compound  system  functional  remark  log10 of the ratio of the uptake rate on Ru(0001) to that on SiOCH at 150 °C  log10 of the ratio of the uptake rate on Ru(0001) to that on SiOCH at 250 °C  log10 of the ratio of the uptake rate on Ru(0001) to that on SiOCH at 350 °C
bare Ru(0001) versus methylated amorphous SiO2 (a model of SiOCH), with 2.8 Si-CH3 and 1.4 OH per nm²  initial uptake of RuO4 after the inhibitor acetylacetone (enol) (100 Pa; a full layer wherever it stays), precursor at 10 Pa  transition-state theory on rev-vdW-DF2//r²SCAN+rVV10 (no better than guessing on published processes)  this method missed its lab check on sticking probabilities; first steps on ideal surfaces, not a film's selectivity; one patch of a glass that a learned potential made; the slab may have a lower form; this approach missed its lab check on selectivity; uptake on Ru(0001) may be too high; uptake on SiOCH may be too low  13.8  11.9  10.6